| crystal | system | method | remark | result |
|---|---|---|---|---|
| reaction Ni(tmeda)Cl2* → Ni(CH3N(CH3)CH2CHN(CH3)CH3)Cl2* + H* on Al-terminated NiAl(100) | tmeda: tetramethylethylenediamine | harmonic transition-state theory on rev-vdW-DF2 | this method missed its lab check on barriers; the barrier may be far too high, as the path may not begin at the reactant's lowest pose; it probably has a faster way to split | log10(k_f/s⁻¹) at 200 °C 0.7; log10(k_f/s⁻¹) at 300 °C 3.2; log10(k_f/s⁻¹) at 400 °C 4.9; log10(k_rev/s⁻¹) at 300 °C, per site at unit coverages -1.1; log₁₀ of the surface reaction probability per collision from the gas phase at 300 °C 0.0 |
| the reaction Ir(MeCp)(cod)* → Ir(cod)* + (MeCp)* on Ir(111) precovered with 5.0 O per nm² | 1.61 nm² cell, cod: 1,5-cyclooctadiene | harmonic transition-state theory on RPBE//rev-vdW-DF2 | the barrier may be too high, as the path starts above the reactants' lowest state; the saddle is mainly another motion than the bond's breaking; may be too fast, as any rise to the separated fragments isn't counted; the reactant is unbound in this method, so this means little | log10(k_f/s⁻¹) at 200 °C -6.0; log10(k_f/s⁻¹) at 300 °C -2.6; log10(k_f/s⁻¹) at 400 °C -0.2 |
| elementary step Mo(NH3)(PF3)3* → Mo(NH2)(PF3)3* + H* on β-Mo2N(001) (Mo/N termination) | - | harmonic transition-state theory on r²SCAN+rVV10//rev-vdW-DF2 | the same calculation in rev-vdW-DF2 missed its lab check on barriers; only an estimate, as no saddle converged | log10(k_f/s⁻¹) at 200 °C 7.9; log10(k_f/s⁻¹) at 300 °C 8.6; log10(k_f/s⁻¹) at 400 °C 9.1; log10(k_rev/s⁻¹) at 300 °C, per site at unit coverages -3.2 |
| BH* → B* + H* on Rh(100) | - | harmonic transition-state theory on r²SCAN+rVV10//rev-vdW-DF2 | the same calculation in rev-vdW-DF2 missed its lab check on barriers; the saddle is mainly another motion than the bond's breaking | log10(k_f/s⁻¹) at 200 °C 12.8; log10(k_f/s⁻¹) at 300 °C 12.8; log10(k_f/s⁻¹) at 400 °C 12.8; log10(k_rev/s⁻¹) at 300 °C, per site at unit coverages 9.3 |